First-principles data

According to AM05, Cd5S4Se (R3m) (remark: doubtful: it includes the strain energy of another functional's geometry) has an energy of formation of -0.6 eV/atom.